MS-PBEl gives cubic Ce₆Ga₂ON in Fm3̄m (remark: doubtful: it includes the strain energy of another functional's geometry) an E_mix (ref. Ce₃GaN and Ce₃GaO, both Pm3̄m) of -11.18 meV atom⁻¹.